crystal & symmetry & method & remark & ΔE_mix vs. Fm-3m CdTe and Fm-3m CdS [meV per atom] \\
\hline
ordered CdTe0.75S0.25 & Pm-3m, No. 221 & DFT (PBE) & doubtful: it includes the strain energy of another functional's geometry & 59.47 \\